Computed values

| crystal | case | method | ground-state spin multiplicity |
|---|---|---|---|
| gaseous Zn(EtCp)⁺ | cation of: (ethylcyclopentadienyl)zinc | ωB97M-V//ωB97X-D3(BJ) | 1 |